Computed values

When ordered Sn<sub>0.5</sub>Ge<sub>0.5</sub>S (Pmn2<sub>1</sub>) (+1.5% shear strain between [001] and [010]) is calculated with LDA, the hole mass (harmonic mean over directions) is 0.301 m_e.